antifluorite Ca2Si
functional: the RPA on two polymorphs (on r2SCAN's orbitals)
RPA energy relative to the other polymorph: -7 meV atom⁻¹

LiAt (F-43m)
functional: the RPA on two polymorphs (on r2SCAN's orbitals)
RPA energy relative to the other polymorph: 16 meV atom⁻¹